DFT results

DFT (PBEsol) predicts that Ga substituting for Au in Au (space group Fm-3m) (12.5% Ga) (remark: doubtful: the k-mesh, or the interpolation on it, may be too coarse) has a DOS within ~0.4 eV of E_F of 0.328 states/eV per atom.

rVV10 predicts that a free-standing 2D crystal of Sn2S2SeTe (space group Cm) (thickness of 2 layers) (remark: doubtful) has a workfunction of 5.82 eV.

rSCAN gives a (110) thin film of TaC (tantalum monocarbide) (approx. thickness 8 Å, W instead of the outermost Ta) a workfunction of 4.80 eV.

DFT-LDA gives monoclinic indium monoselenide (space group C2/m) a CBM effective mass of 0.21 m0. As measured, InSe (phase not stated) has an electron mass of 0.143 m_e.